Calculated properties

r2SCAN gives K₃TaO₈ (I-42m) (remark: doubtful) a directional harmonic mean hole mass ⟨1/mh*⟩⁻¹ of 3.913 mₑ.
PBE predicts that Na2TaNbO6 (Cm) (remark: doubtful) has a directional harmonic mean hole mass ⟨1/mh*⟩⁻¹ of 1.681 mₑ.